Simulation summary

With DD-PBE0 on HSE06 geometries, we obtain for the Sn_Ga–Zn_Ga center in β-Ga2O3 (space group C2/m, #12) (charge +1, spin 1/2, on the Ga site with 4 O at a mean 1.84 Å and the Ga site with 6 O at a mean 2.00 Å, about Cs symmetry, nucleus: Ga with 6 O at 1.88 to 2.10 Å, 4.36 Å from the atom with the most spin, mean of 2 alike) (remark: the sign means little, as η is near 1) a ⁶⁹Ga nuclear quadrupole coupling eQV_zz/h of 16.8 MHz.